Simulation summary

We ran r²SCAN, with independent particles on ReZr5 (No. 12) and found that its film k at 193 nm is 2.50 and its index of refraction of the film at 193 nm is 0.97.
We ran r²SCAN with the gap of HSE06, with independent particles on olivine-type ScLiSiO4 and found that its film k at 193 nm is 0.00 and its index of refraction of the film at 193 nm is 2.07.
When Nd5AsTe4 (No. 166) is calculated with r²SCAN+rVV10, with independent particles, the film k at 193 nm is 2.18, the index of refraction of the film at 193 nm is 1.79 and the thickness for OD 3 at 193 nm is 49 nm.
We ran r²SCAN, with independent particles on AlIr2Ho2 (No. 71) and found that its film k at 193 nm is 1.90 and its index of refraction of the film at 193 nm is 1.67.
We ran r²SCAN+rVV10 with the gap of HSE06, with independent particles on MgGa2SiN4 (Pmn21) and found that its film k at 193 nm is 0.32 and its index of refraction of the film at 193 nm is 2.75.
We ran r²SCAN, with independent particles on Co5Fe11 (No. 123) and found that its film k at 193 nm is 1.58, its index of refraction of the film at 193 nm is 0.87 and its thickness for OD 3 at 193 nm is 72 nm.
When MgAl2Si2 (P-3m1) is calculated with r²SCAN, with independent particles, the film k at 193 nm is 2.50, the index of refraction of the film at 193 nm is 0.55 and the thickness for OD 3 at 193 nm is 46 nm.
We ran r²SCAN, with independent particles on Tb2Mo2C3 (C2/m) and found that its film k at 193 nm is 2.01, its index of refraction of the film at 193 nm is 1.68 and its thickness for OD 3 at 193 nm is 53 nm.
When Ti5Te4 (No. 87) is calculated with r²SCAN, with independent particles, the film k at 193 nm is 1.95 and the index of refraction of the film at 193 nm is 2.05.
When Bi3TeSe6 (No. 11) is calculated with r²SCAN+rVV10, with independent particles, the film k at 193 nm is 1.60 and the index of refraction of the film at 193 nm is 1.00.
When Al5Fe (No. 140) is calculated with r²SCAN, with independent particles, the film k at 193 nm is 2.54 and the index of refraction of the film at 193 nm is 0.74.
When YSc2Pd3 (P4/mmm) is calculated with r²SCAN, with independent particles, the film k at 193 nm is 2.32, the index of refraction of the film at 193 nm is 1.40 and the thickness for OD 3 at 193 nm is 47 nm.
We ran r²SCAN, with independent particles on La6FePb2 (Fm-3m) and found that its film k at 193 nm is 2.06 and its index of refraction of the film at 193 nm is 0.54.
We ran r²SCAN+rVV10, with independent particles on stannite-type SnHgCu2Te4 and found that its film k at 193 nm is 2.07 and its index of refraction of the film at 193 nm is 1.54.
We ran r²SCAN, with independent particles on RuTm (No. 221) and found that its film k at 193 nm is 2.15, its index of refraction of the film at 193 nm is 1.38 and its thickness for OD 3 at 193 nm is 51 nm.
We ran r²SCAN, with independent particles on RuCo2Sc6 (No. 71) and found that its film k at 193 nm is 1.98 and its index of refraction of the film at 193 nm is 0.92.
We ran r²SCAN with the gap of HSE06, with independent particles on TiHf2O6 (No. 60) and found that its film k at 193 nm is 0.81 and its index of refraction of the film at 193 nm is 2.37.
When Bi2Ca3 (No. 164) is calculated with r²SCAN with the gap of HSE06, with independent particles, the film k at 193 nm is 1.66 and the index of refraction of the film at 193 nm is 0.83.
We ran r²SCAN+U with the gap of HSE06, with independent particles on cochromite (Cr2CoO4) and found that its film k at 193 nm is 0.61 and its index of refraction of the film at 193 nm is 2.64.
We ran r²SCAN with the gap of HSE06, with independent particles on Sr2MgIrO6 (I4/m) and found that its film k at 193 nm is 0.20 and its index of refraction of the film at 193 nm is 2.13.
We ran r²SCAN with the gap of HSE06, with independent particles on Kurrol's salt (NaPO3) (P21/c) and found that its film k at 193 nm is 0.00 and its index of refraction of the film at 193 nm is 1.64.
We ran r²SCAN, with independent particles on NiV2 (No. 136) and found that its film k at 193 nm is 2.48, its index of refraction of the film at 193 nm is 0.96 and its thickness for OD 3 at 193 nm is 45 nm.
We ran r²SCAN, with independent particles on Pt2Sn3 (P63/mmc) and found that its film k at 193 nm is 2.09, its index of refraction of the film at 193 nm is 1.41 and its thickness for OD 3 at 193 nm is 52 nm.
We ran r²SCAN+rVV10, with independent particles on NiTa2As (No. 11) and found that its film k at 193 nm is 2.41 and its index of refraction of the film at 193 nm is 2.03.
We ran r²SCAN with the gap of HSE06, with independent particles on Al3CoO6 (No. 146) and found that its film k at 193 nm is 0.48 and its index of refraction of the film at 193 nm is 2.83.
When GaPtTi (No. 194) is calculated with r²SCAN, with independent particles, the film k at 193 nm is 2.11 and the index of refraction of the film at 193 nm is 1.52.
We ran r²SCAN with the gap of HSE06, with independent particles on Zn2Ge3O8 (No. 212) and found that its film k at 193 nm is 0.24 and its index of refraction of the film at 193 nm is 2.09.
We ran r²SCAN, with independent particles on Zn2RhBa3 (No. 62) and found that its film k at 193 nm is 1.16 and its index of refraction of the film at 193 nm is 0.95.
When ZrTm4N5 (No. 87) is calculated with r²SCAN, with independent particles, the film k at 193 nm is 1.21, the index of refraction of the film at 193 nm is 2.33 and the thickness for OD 3 at 193 nm is 86 nm.
When Ta (Im-3m) is calculated with r²SCAN, with independent particles, the film k at 193 nm is 3.40 and the index of refraction of the film at 193 nm is 1.37.
We ran r²SCAN+rVV10, with independent particles on Bi2Mg3Te (No. 12) and found that its film k at 193 nm is 2.22 and its index of refraction of the film at 193 nm is 1.00.
When ScYO2 (No. 166) is calculated with r²SCAN, with independent particles, the film k at 193 nm is 0.73, the index of refraction of the film at 193 nm is 1.91 and the thickness for OD 3 at 193 nm is 146 nm.